Computed values

Within r2SCAN on r2SCAN+rVV10 geometries, a C atom (in C2H7O3Si; bonded to 3 H and O; one of 2 alike) of the adsorbed product of the step O-Si(nPr)(OMe)2* + H2O → O-Si(OH)(OMe)2* + C3H8 (earlier: Si(nPr)(OMe)3 binds at O-H and loses OMe as MeOH) on α-cristobalite SiO2(101) with 4.9 single silanols per nm² (coverage 0.61 per nm²) (remark: the product may have lower forms) is found to have a ground-state Bader charge of C of 0.45 e, a q_Bader(C) with the core hole (hole charge included) of -0.56 e and a screening electrons gained by the adsorbate with the core hole (Bader count, which overstates charge transfer) of 0.08.